compound	system	method	remark	ΔEB(Al 2p3/2) relative to the substrate line [eV]
bare AlN (10-10) substrate	surface Al atom (bonded to 3 N, and to N of the adsorbate; level with the adsorbate-free surface's top heavy atom; one of 2 alike) beside reacted HfCp(NMe2)3 (split into C9H17HfN2 (on Al and N) and C2H6N (on Al)), θ = 0.59 nm⁻²	HSE06 ΔSCF on r2SCAN+rVV10 geometries	its lab check passed, but had no case like this; other products may be lower	0.64